First-principles data

- reduced-density amorphous InGaZnO4 (ρ = 5.24 g cm⁻³), O atom (bonded to 1 In, 1 Ga and 1 Zn; 3.39 Å from the defect) at an O vacancy (charge 0; the missing O was bonded to 2 In and 2 Zn; nearest metals In at 1.7 Å, Zn at 1.9 Å, In at 2.1 Å, Zn at 2.1 Å and Ga at 3.4 Å): r²SCAN (remark: not checked against measurements; a learned potential made the glass; with the core hole its sign may differ) O 1s binding energy shift in the initial-state approximation, relative to the O mean in the pristine film -0.47 eV, initial-state contribution to the O 1s binding energy shift, referenced to the same atom with no defect present -0.06 eV
- low quartz (SiO2), O–As complex (O_i–As_Si), in its lowest form at each charge: r²SCAN (remark: not checked against measurements) relaxation volume in charge state +1 with the Fermi level at the valence band maximum 11.9 Å^3, relaxation volume (charge state +1, electron reservoir at the CBM) 26.8 Å^3, rate of change of the formation energy with equibiaxial tensile strain in (001), charge +1, Fermi level at the top of the valence band -9 meV/%, minimum ∂E_form/∂ε over orientations, uniaxial tension along [100] with lateral relaxation, charge state +1, Fermi level at E_v -10 meV/%, formation energy change per unit tensile strain under [100] uniaxial stress, highest value over orientations, q = +1, E_F at the valence band maximum 1 meV/%